DFT results

PuOF (P4/nmm), (100) surface, 7.8 Å film
functional: PBEsol+SOC
E_surf: 0.87 J m⁻²

Ba4La3YTe8 (R-3m, no. 166)
functional: r2SCAN+D3(BJ)+SOC
N(E) within ~0.4 eV of E_F: 0.528 states/eV per atom

Ba5Nb4O15 (P-3m1, no. 164)
functional: revM06
calculated maximum bandgap in the neighbourhood of the Fermi energy: 6.182 eV
calculated HOMO-LUMO energy gap ΔE_HL: 6.182 eV
measured: band gap 3.85 eV (layered perovskite)

YbCu2Si2, (100) film, approx. thickness 8 Å, Ag instead of the outermost Cu
functional: r2SCAN
work function: 4.34 eV

Zr2TaGe2(101) surface (P4/mbm, no. 127), thickness t = 9.9 Å
functional: r2SCAN
calculated bandgap: 0.00 eV

nickel aluminum oxide (I4_1/amd, no. 141), Mn on the Ni site, substitution level 1/4
functional: PBEsol
a-axis lattice constant: 5.740 Å
lattice parameter c: 8.063 Å
mean distance between the dopant and its 4 nearest neighbours: 1.981 Å
change in average atomic volume: 1.127 %

LaPdGe2 (Cmcm), (001) surface, 4.4 Å film
functional: PBEsol
E_surf: 1.17 J m⁻²

double perovskite strontium yttrium tantalate(010) surface, thickness t = 11.7 Å
functional: HISS+SOC
remark: doubtful: it includes the strain energy of another functional's geometry
E_surf: 1.31 J m⁻²

B19 TiPt(110) surface (Pmma, no. 51), thickness t = 4.7 Å
functional: PBEsol
work function: 4.76 eV

BaIrIn2(11-20) surface (R3m, no. 160), thickness t = 4.7 Å
functional: LDA
calculated bandgap: 0.00 eV

Hf2Ti3Ge4 (P2_1/c, no. 14)
functional: HISS
N(E) within ~0.4 eV of E_F: 0.446 states/eV per atom

PtNi3Cu2Al4 (P3m1, no. 156)
functional: PET-OMat-S (machine-learned potential)
incompressibility: 138 GPa

MgHgTe2 (I-42d)
functional: N12
remark: without LO-TO splitting
top zone-centre optical mode: 250 cm⁻¹

Ta2NbSi2 (P4/mbm), (100) surface, 10.0 Å film
functional: r2SCAN
N(E) within ~0.2 eV of E_F: 0.594 states/eV per atom

VCrFe2 (F-43m), (110) surface, 4.0 Å film
functional: r2SCAN+SOC
remark: doubtful
calculated bandgap: 0.00 eV

Na3Li3Zn2NiO6 (P31m, no. 157)
functional: PBEsol+SOC
N(E) within ~0.4 eV of E_F: 0.254 states/eV per atom
largest on-site spin moment: 1.441 μ_B
largest magnitude of the atomic orbital moment μ_L: 0.365 μ_B

Ag5Se2S (Imm2), (100) surface, 4.4 Å film
functional: r2SCAN
remark: doubtful: it includes the strain energy of another functional's geometry
E_surf: 0.15 J m⁻²

ordered ScSBr0.5I0.5 (Pmm2, no. 25), sheet, 2-layer
functional: HSE06+D3
remark: doubtful
electron band mass: 0.91 m_e

Pd6Cu5Ge, (010) film, with a thickness of about 13 Å, orientation given in the ordered crystal's own axes
functional: HSE06
calculated bandgap: 0.00 eV

Cu2SiTe3 (Cc)
functional: HSE06
calculated bandgap: 1.03 eV

BaMgAuAg (R3m), neutral Mg vacancy, 32-atom cell
functional: HSE06
N(E) within ~0.4 eV of E_F: 0.421 states/eV per atom

Pt9CuZn2 (P4/mmm, no. 123)
functional: PBEsol
elastic stiffness c33: 322.4 GPa
elastic stiffness c44: 106.0 GPa
VRH Poisson's ratio: 0.353

Ta3RuSe8 (Cm, no. 8), I on the Se site (site 2 of 4), substitution level 1/16
functional: HSE06
remark: doubtful: it includes the strain energy of another functional's geometry
substitutional energy: 0.10 eV

La3Ni4Si2(010) surface (C2/m, no. 12), thickness t = 6.0 Å
functional: HSE06
N(E) within ~0.2 eV of E_F: 0.595 states/eV per atom